Simulation summary

| Formula | Symmetry | Method | Result |
|---|---|---|---|
| Y<sub>2</sub>ZrGaN | P4/mmm | r²SCAN | yttrium 4d occupation number per atom 1.9; band center ε_4d − E<sub>F</sub> of occupied Y states -2.37 eV; zirconium 4d occupation number per atom 2.8; band center ε_4d − E<sub>F</sub> of occupied Zr states -2.06 eV; gallium 4s occupation number per atom 1.2; band center ε_4s − E<sub>F</sub> of occupied Ga states -6.50 eV |
| Au3ZnGa2 | Pmmn | r²SCAN | gold 5d occupation number per atom 9.6; band center ε_5d − E<sub>F</sub> of occupied Au states -5.16 eV; zinc 3d occupation number per atom 10; band center ε_3d − E<sub>F</sub> of occupied Zn states -7.64 eV; gallium 4s occupation number per atom 1.4; band center ε_4s − E<sub>F</sub> of occupied Ga states -6.47 eV |